First-principles data

compound & symmetry & system & functional & result & observed \\
\hline
cubic Ni$_8$Pd$_3$As$_4$ & Fm$\bar{3}$m, #225 & - & r2SCAN & calculated band-gap energy 0.0 eV & - \\
hexagonal ZrPtCd & P6$_3$/mmc, #194 & - & r2SCAN & formation energy from the elements -0.8 eV atom⁻¹ & - \\
monoclinic Ba$_2$GeSe$_4$ & P2$_1$/m, #11 & - & r2SCAN+rVV10 & shear modulus 16 GPa; Young's modulus (Y) 40 GPa & - \\
orthorhombic ReP$_3$ & Pnma, #62 & - & r2SCAN & formation energy from the elements -0.4 eV atom⁻¹ & - \\
tetragonal RbPt$_4$Ge$_4$ & I4/m, #87 & - & r2SCAN & bulk modulus K 108 GPa & - \\
chalcopyrite cadmium silicon arsenide & I$\bar{4}$2d, #122 & - & PBEsol & formation energy from the elements -0.1 eV atom⁻¹ & formation enthalpy = -74.5 kJ/mol \\
MgHgTe2 & R3m & - & the study of doping limits (r2SCAN+rVV10, against HSE06's band edges) & n-type doping limit below the CBM -0.29 eV; VBM-referenced Fermi energy at the hole-doping limit 0.04 eV & - \\
monoclinic Hf$_5$ZrN$_5$ & C2/m, #12 & Pt in dilute solid solution & r2SCAN & heat of solution of platinum on the hafnium sublattice 1.91 eV; heat of solution of platinum on the hafnium sublattice at the solubility limit 4.17 eV; misfit volume of substitutional platinum on the hafnium sublattice 5.0 Å^3 & - \\
Sc2CoAgSn2 & Pmc21 & - & r2SCAN+rVV10 & average volume per atom 20 Å³ per atom & - \\
tetragonal Sr$_5$Si$_2$P & I4/mcm, #140 & - & r2SCAN & average volume per atom 31 Å³ per atom & - \\
(100) orthorhombic Sc$_2$Pt$_3$Si$_5$ surface & Cmc2$_1$, #36 & - & r2SCAN & surface energy 1.3 J/m2 & - \\
tetragonal Cu$_2$AlBO$_4$ & I$\bar{4}$, #82 & - & r2SCAN & average volume per atom 9 Å³ per atom & - \\